Task: estimate the PBE result for Ir4SiGe [P-6m2, No. 187].
Answer: volume 14.3 Å³/atom

Q: What does PBE+D3(BJ) give for HfSSe [P3m1] (+6.75% shear strain between [1-100] and [0001])?
A: The mean distance to the nearest neighbour is 2.577 Å, the shortest distance from S to its first shell of neighbours is 2.535 Å and the longest distance from S to its first shell of neighbours is 2.539 Å.